Simulation summary

Y3Cu2Al in P4/mmm, (110) surface, 9.7 Å thick film
functional: GGA-PBEsol
density of states within about 0.2 eV of the Fermi level: 0.908 states/eV per atom

Ni2AgSn4 in R-3m
functional: r²SCAN+rVV10
density of states within about 0.2 eV of the Fermi level: 0.325 states/eV per atom

L12 TiAl3 in Pm-3m, (111) surface, 4.6 Å film
functional: GGA-PBEsol
density of states within about 0.2 eV of the Fermi level: 0.941 states/eV per atom

Hf2CuSi4 in Cmcm, (001) surface, 7.3 Å thick film
functional: r²SCAN
density of states within about 0.2 eV of the Fermi level: 0.421 states/eV per atom